Crystal; System; Theory; Remark; Lower limit of log10 of the uptake-rate ratio Cu(111)/SiO2 at 250 °C; Lower limit of log10 of the uptake-rate ratio Cu(111)/SiO2 at 350 °C; Upper limit of the common logarithm of the uptake rate on Cu(111) divided by that on SiO2, 250 °C; Upper limit of the common logarithm of the uptake rate on Cu(111) divided by that on SiO2, 350 °C
pristine Cu(111) compared to a-SiO2 with a surface OH density of 4.1 per nm²; "initial uptake of tetrakis(tert-butoxo)hafnium after the inhibitor trimethoxy(propyl)silane (100 Pa; a layer with a one-molecule gap in each cell wherever it stays), precursor at 10 Pa"; transition-state theory on optB88-vdW//r2SCAN+rVV10 (no better than guessing on published processes); "r2SCAN+rVV10 missed its lab check on sticking probabilities; first steps on ideal surfaces, not a film's selectivity; one patch of a glass that a learned potential made; the limits are for a further step that takes 1 s or no time; the slab has a lower form; this approach missed its lab check on selectivity"; 11.5; 8.6; 14.5; 13.0